crystal	space group	method	m_e* [mₑ]
MgHgS2	Pmc21	SCAN+rVV10	0.19
Pb2AlTaO6	Fm-3m	GAM	0.29
SrCaPBr	R3m	GGA-PBEsol	0.44
Na2LiAu3C6	R32	r2SCAN+D4	0.30